Calculated properties

zinc-blende BeSe (F-43m) was studied in DFT (LDA), where its Voigt-Reuss-Hill Poisson ratio ν_VRH equals 0.226, its longitudinal acoustic velocity (polycrystalline average) equals 5.989 km s⁻¹, its S-wave velocity of the polycrystalline material equals 3.563 km s⁻¹ and its θ_D from the mean sound velocity equals 461.2 K.
gamma-Ge3N4 (Fd-3m) was studied in DFT-PBEsol, where its theoretical energy gap equals 2.12 eV.